With harmonic transition-state theory on RPBE//rev-vdW-DF2, we obtain for the dissociation of SiH₂I₂* into SiH₂I* and I* on the Si-terminated C54 TiSi₂(111) surface precovered with 15.4 F atoms/nm² (slab area 1.36 × 10⁻¹⁴ cm² per cell) (remark: the layer has a lower arrangement that the search missed; the surface itself rearranges; counts from the reactant's rearranged layer; the top may be too high, as its layer is in a higher form than the reactant's; may include a further rebuilding of the surface) a decadic logarithm of the reactive sticking coefficient at 300 °C in the absence of blocking by the layer of -33.3. With rev-vdW-DF2//r2SCAN+rVV10, we obtain for the etch step *TaF + *F → TaF2(g) (the Ta is an adatom, and takes F from the terrace) on Ta(110) + 0.8 F nm⁻² (terrace) (periodic surface cell, 1.23 nm² in area) (remark: not checked against measurements; its electronic state is in doubt; the open-shell product is less sure) an energy change of reaction through to fully separated products of 4.70 eV.